Calculated properties

Nb2W2CN2 (space group C2), C2 order | PET-MAD-S 1.6 (machine-learned potential) | ΔEf -0.52 eV atom⁻¹
ordered In0.25Al0.75Se (space group #186) | r2SCAN+D3(BJ) | average electron effective mass 0.49 m0
W2TaS2Se2Te2 (space group P3m1) | LDA | DOS near EF (about ±0.2 eV) 0.491 states/eV per atom
MnCsBr3 (space group #194), -1% biaxial strain in the (0001) plane | PET-OMat-S (machine-learned potential) (remark: not the ground state) | E_strain 0.598 meV per atom | average in-plane stress (tensile positive) -0.284 GPa
AuMgCl3 (space group #148) | PET-OMAD-S (machine-learned potential) | ΔEf -1.09 eV atom⁻¹
Rh2YB2C (space group #139) | PET-OMat-S (machine-learned potential) | min. optical phonon freq. at Γ (imag. as negative) 87.02 cm⁻¹
HfTi2CrN4 (space group #65) | HSE06 | maximum spin magnetic moment on a single atom 2.556 μ_B
Ta2CrSe4 (space group #12) | BEEF-vdW | calculated bandgap energy 0.00 eV